formula, case, functional, shortest bond from adsorbate C to surface Ir [Å]
C2H2 adsorbed on bare Ir(111), "coverage 0.98 per nm², intact", rev-vdW-DF2, 2.03